Task: estimate the RPBE-D3//r²SCAN+rVV10 result for SiCl4 adsorbed on a diamond (111) slab with each outermost C capped by one H (coverage 1.14 per nm², intact) (remark: not checked against measurements).
Answer: adsorption energy (negative if bound) -0.32 eV

Task: estimate the HSE06+rVV10 on r²SCAN+rVV10 geometries result for one Cr atom on free-standing monolayer 1H-MoSe2 with one Mo vacancy (remark: the same calculation in r2SCAN+rVV10 missed its lab check).
Answer: binding energy (at its deepest site, against the free atom, positive if bound) 8.48 eV and energy relative to an adatom on the pristine sheet (at its deepest site) -7.45 eV

Q: What does DFT (r2SCAN) give for a complex of interstitial H and a Si substitutional on Zr (H_{i}–Si_{Zr}) in baddeleyite (ZrO2) (charge -1)?
A: The Bader charge of Zr (one atom 3.6 Å from the defect's centre) is 2.65 e, the Bader charge of O (one atom 3.7 Å from the defect's centre) is -1.29 e, the Bader charge of O (one atom 3.8 Å from the defect's centre) is -1.36 e and the Bader charge of O (one atom 4.4 Å from the defect's centre) is -1.30 e.

Task: estimate the HSE06 (relaxed in HSE06) result for F on O's site in amorphous InGaZnO4 (cooled at 3 K/ps) (at an O site originally bonded to Ga at 1.87 Å, Zn at 2.06 Å, In at 2.12 Å, Fermi level at the conduction band minimum, against ½F2 and ½O2) (remark: a learned potential made the glass; not checked against measurements; one site in one model).
Answer: formation energy (charge -1) 0.39 eV

Q: What does scalar-relativistic r²SCAN give for an isolated system of one neutral helium atom and one neutral selenium atom (lowest electronic state found, classical scattering by the repulsive part of the potential, Se striking He at rest, by laboratory energy) (remark: not checked against measurements)?
A: The nuclear stopping cross section (at 2073 eV) is 260 eV Å², the nuclear stopping cross section (at 6219 eV) is 386 eV Å², the nuclear stopping cross section (at 20730 eV) is 481 eV Å² and the nuclear stopping cross section (at 62190 eV) is 521 eV Å².

Task: estimate the transition-state theory on r²SCAN+rVV10 result for HfCl4 adsorbed on a full inhibitor layer of hexafluoroacetylacetone (enol) (bound by Hhfac → C5HO2F6* + ½ H2; 2.7 per nm²) on clean copper (111) surface (1.48 nm² cell, gas at 10 Pa) (remark: not checked against measurements; with estimated vibrations).
Answer: log10 of the equilibrium fractional coverage by the intact molecule, ignoring reactions (250 °C) -9.1

Q: What does DFT (r2SCAN) give for H interstitial near the Si3N4–Si(001) interface (7.2 Å into the Si from interface 1, bonded to 2 Si at charge +1, bonded to 1 Si at charge -1) (remark: one site in one model; the same calculation in HSE06 missed its lab check)?
A: The transition level above valence band of Si (+1/-1) is 0.56 eV.

Task: estimate the transition-state theory on rev-vdW-DF2//r²SCAN+rVV10 (no better than guessing on published processes) result for the initial uptake of bis(ethylcyclopentadienyl)ruthenium after the inhibitor 1-hexyne (100 Pa; a full layer wherever it stays) on bare Cu(111) versus methylated amorphous SiO2 (a model of SiOCH), with 2.8 Si-CH3 and 1.4 OH per nm² (precursor at 10 Pa) (remark: this method missed its lab check on sticking probabilities; first steps on ideal surfaces, not a film's selectivity; one patch of a glass that a learned potential made; the slab may have a lower form; this approach missed its lab check on selectivity; uptake on Cu(111) is rough; uptake on SiOCH may be too high).
Answer: log10 of the uptake rate on Cu(111) over that on SiOCH (250 °C) -25.4 and log10 of the uptake rate on Cu(111) over that on SiOCH (350 °C) -21.9

Q: What does hybrid DFT (HSE06) give for interstitial H in a stack of amorphous HfO2 and amorphous SiO2 between TiN(001) electrodes with 1.7 more O per nm² (10.4 Å from the electrode's outer plane at interface 2 (with the amorphous SiO2) and 0.5 Å from the boundary between the oxides, in the amorphous SiO2, 8.6×10¹³ per cm²) (remark: one site in one model)?
A: The number of Bader electrons that the electrode gains from the defect is -0.51, the length of the H atom's shortest bond, to Si is 1.47 Å and the Bader charge of the H atom is -0.71 e.

Q: What does rev-vdW-DF2//r²SCAN+rVV10 give for the reaction (O)2HfCl2* + H2O → (O)2HfCl(OH)* + HCl (co-reactant's ligand exchange; following O-H* + HfCl4 → O-HfCl3* + HCl and then O-H* + O-HfCl3* → (O)2HfCl2* + HCl; the grafted Hf is bonded to two O of the surface) on hydroxylated monoclinic HfO2(-111), with 2.3 terminal OH and 2.3 bridging OH per nm² (1.31 nm² cell) (remark: r2SCAN+rVV10 missed its lab check on barriers; a higher saddle may lie on the way; the products lie above the transition state; the reference surface relaxed to a lower form; the saddle covers only part of the step)?
A: The activation barrier (from the adsorbed state) is 1.32 eV, the transition-state energy (relative to the separated reactants) is -0.10 eV and the overall barrier (largest rise from any state to a later one, desorption included) is 1.80 eV.

Task: estimate the r²SCAN+rVV10 result for the reaction OH* + EtSH → SEt* + H2O (EtSH = ethanethiol) on amorphous SiO2 surface with an OH density of 4.1 nm⁻² (1.45 nm² cell) (remark: this method missed its lab check on barriers; one patch of a glass that a learned potential made; the slab has a lower form).
Answer: activation barrier (from the adsorbed state) 1.72 eV and transition-state energy (relative to the separated reactants) 0.92 eV

Task: estimate the optB88-vdW on rev-vdW-DF2 geometries result for an ordered monolayer of the thiol C11H24OS (R-SH → RS* + ½ H2, R = 11-hydroxyundecyl) on bare W(110) substrate (4.72 molecules per nm², 1 per cell) (remark: not checked against measurements; noisy by about 0.05 eV).
Answer: work function of the uncoated surface 5.07 eV

Q: What does ωB97M-V//ωB97X-D3(BJ) give for the gas-phase dissociative electron attachment e⁻ + GeMeF → GeF⁻ + CH3 (remark: not checked against measurements)?
A: The thermochemical threshold energy at 0 K is 1.88 eV.

Task: estimate the r²SCAN+rVV10 result for the reaction As (second layer) + Ge (top layer) → As (top layer) + Ge (second layer) (direct exchange between the top two layers; the two bonded atoms swap places directly, with no adatom or vacancy to help) on clean Ge-terminated Si(001)-(2×1) (2.36 nm² cell) (remark: its electronic state is in doubt).
Answer: zero-point correction to the activation barrier -0.02 eV

Task: estimate the r²SCAN+rVV10 result for the reaction N-H* + MoCl5 → N-MoCl4* + HCl at a full inhibitor layer of dichlorodimethylsilane (bound by SiMe2Cl2 + H* → SiC2H6Cl* + HCl; 2.6 per nm²), less one molecule per cell, on amorphous Si3N4 with 4.3 NH2 and 4.3 NH per 100 Å² of surface (1.16 nm² cell) (remark: not checked against measurements; its edge-sharing tetrahedra may be unusually reactive; one patch of a glass that a learned potential made; the slab has a lower form).
Answer: transition-state energy (relative to the separated reactants) -0.06 eV, activation barrier (from the adsorbed state) 1.12 eV, shift of the transition-state energy by the inhibitor (inhibited less uninhibited surface, each at its best site) 0.93 eV, reaction energy (from the separated reactants to the adsorbed products) -1.10 eV and reaction energy (from the separated reactants to the separated products) -0.73 eV

Q: What does RPBE//r²SCAN+rVV10 give for the reaction Al* + PMe3(g) → Al(PMe3)* at a top Al atom (originally bonded to 4 F and 2 O) on amorphous form of AlOF (in a rebuilt form of the surface, 1.39 nm² cell) (remark: not checked against measurements; a state may be metastable; one site of one small amorphous model)?
A: The reaction energy of the ligand's uptake is 0.09 eV.

Task: estimate the DFT (PBEsol) result for polar orthorhombic (Pca21) ZrO2 with Sc on 3.12% of the cation sites and Nb on 3.12% of the cation sites (stress-free, one quasi-random Zr30ScNbO64 cell, single domain, axis 1 the long one and 3 along the polarization as counted from fluorite) (remark: not checked against measurements).
Answer: piezoelectric constant e33 -1.56 C/m², piezoelectric constant e31 -1.70 C/m², piezoelectric constant e32 -1.84 C/m², piezoelectric constant e15 -0.29 C/m² and piezoelectric constant e24 0.79 C/m²

Task: estimate the B3LYP-D4/C-PCM with no outer waters result for the monoanion [Fe(CN)3(H2O)3]⁻ in water solution (octahedral, quintet, ligand bound by 3 C; ligand, in any protonation state: cyanide) (remark: a species may have a lower form).
Answer: shortest bond length from Fe to the ligand's C 2.160 Å, longest bond length from Fe to the ligand's C 2.179 Å, shortest bond length from Fe to water 2.259 Å and longest bond length from Fe to water 2.339 Å

Q: What does DFT (r2SCAN) give for an O atom (bonded to 1 Ga and 2 Zn; 3.74 Å from the defect) at an O vacancy holding one H (charge +1; as H on metal; the missing O was bonded to 1 Ga and 3 Zn; nearest metals Zn at 1.5 Å, Zn at 2.1 Å, Zn at 2.1 Å, Ga at 2.4 Å and Zn at 3.4 Å) in amorphous Ga-Zn mixed oxide with a molar Ga-to-Zn ratio of 1:5 (remark: not checked against measurements; a learned potential made the glass; without the cell's charged background, about 0.2 eV higher per unit of positive charge; with the core hole its sign may differ)?
A: The initial-state O 1s binding-energy shift (relative to its element's mean in the defect-free film) is -0.40 eV and the initial-state O 1s binding-energy shift (relative to the same atom without the defect) is 0.04 eV.

Q: What does B2GP-PLYP-D3(BJ)//ωB97X-D3(BJ) give for dissociative electron ionisation of an isolated SnF3Br molecule giving neutral SnF2Br, F⁺ and 2 outgoing electrons (remark: not checked against measurements)?
A: The thermochemical threshold energy at 0 K is 21.87 eV.

Q: What does ωB97M-V//ωB97X-V give for gaseous Ni(CH3N(CH2)CH2CH(CH3)O)(dmap) (dmap: 1-dimethylamino-2-propoxide) (remark: spin-contaminated)?
A: The ground-state spin multiplicity is 2.

Q: What does r²SCAN-D4//ωB97X-D3(BJ) give for the gas-phase dissociative electron attachment e⁻ + C2H → CH + C⁻ (parent molecule: ethynyl radical) (remark: not checked against measurements)?
A: The thermochemical threshold energy at 0 K is 6.30 eV.

Task: estimate the RPBE//rev-vdW-DF2 result for loss of one H atom from adsorbed SiHBr3 to the surface, forming SiBr3* and H*, on Si-terminated Mo3Si(110) (remark: the barrier may be too low, as DFT didn't follow the whole path; it probably has a faster way to split; the reactant is unbound in this method, so this means little).
Answer: activation barrier from the adsorbed reactant 0.43 eV

Q: What does RPBE//r²SCAN+rVV10 give for the reaction H2O(g) → OH* + H* (dissociative adsorption; OH goes to the Ga atom and H to the N atom) at two top atoms that surface each other across a trough (bare Ga and bare N) on clean GaN(10-10) surface (1.32 nm² cell) (remark: not checked against measurements)?
A: The reaction energy (from the separated reactants to the product) is -1.55 eV.